Calculated properties

Within HSE06, Ti on Zr's site next to a vacancy of O in monoclinic ZrO2 (space group P21/c) (charge +1, spin 1/2, on the O site with 3 Zr at a mean 2.09 Å, about C1 symmetry, nucleus: Zr with 6 O at 2.00 to 2.25 Å, 3.59 Å from the atom with the most spin) (remark: hardly checked against measurements for such a metal; the isotropic part lacks core polarization) is found to have a Zr-91 spin-dipolar hyperfine constant A_dip (A∥ = A_iso + 2A_dip) of -0.90 MHz. A Sc substitutional on Hf in HfZrO4 (space group Pc) (polar orthorhombic phase, Hf and Zr in alternate (001) planes, charge +1, spin 1, about C1 symmetry, nucleus: Zr with 7 O at 2.10 to 2.24 Å, 2.16 Å from the atom with the most spin) was studied in PBEsol on HSE06 geometries (remark: a lower, rearranged state exists; the isotropic part lacks core polarization), where its Zr-91 spin-dipolar hyperfine constant A_dip (A∥ = A_iso + 2A_dip) equals 0.22 MHz. A pair made of a Zr substitutional on Hf and a Mg substitutional on Hf in monoclinic HfO2 (charge -1, spin 1/2, about C1 symmetry, nucleus: Zr with 7 O at 1.97 to 2.32 Å, part of the defect, 4.33 Å from the atom with the most spin) was studied in r²SCAN on HSE06 geometries (remark: this charge is never the stable one; the isotropic part lacks core polarization; in a test radical the isotropic part was over 25% off the all-electron value), where its Zr-91 spin-dipolar hyperfine constant A_dip (A∥ = A_iso + 2A_dip) equals -0.28 MHz. A pair made of an O self-interstitial and a Zr substitutional on Si in alpha-quartz SiO2 (space group P3221) (charge -1, spin 1/2, about C1 symmetry, nucleus: Zr with 5 O at 1.95 to 2.06 Å, part of the defect, 2.06 Å from the atom with the most spin) was studied in DD-PBE0 on HSE06 geometries (remark: the isotropic part lacks core polarization), where its Zr-91 spin-dipolar hyperfine constant A_dip (A∥ = A_iso + 2A_dip) equals 0.91 MHz. Within PBEsol on HSE06 geometries, a vacancy of O next to a vacancy of Si in ZrSiO4 (space group I41/amd) (charge -3, spin 1/2, about Cs symmetry, nucleus: Zr with 7 O at 2.14 to 2.30 Å, with the most spin) (remark: hardly checked against measurements for such a metal; the orbital term is left out, and may be large; the isotropic part lacks core polarization) is found to have a Zr-91 spin-dipolar hyperfine constant A_dip (A∥ = A_iso + 2A_dip) of -19.9 MHz. S on N's site next to Zr on Al's site in wurtzite AlN (space group P63mc) (charge +1, spin 1/2, about Cs symmetry, nucleus: Zr with 4 N at 2.04 to 2.42 Å and 1 S at 2.44 Å, part of the defect and with the most spin) was studied in DD-PBE0 on HSE06 geometries (remark: hardly checked against measurements for such a metal; the orbital term is left out, and may be large; the isotropic part lacks core polarization), where its Zr-91 spin-dipolar hyperfine constant A_dip (A∥ = A_iso + 2A_dip) equals 17.3 MHz.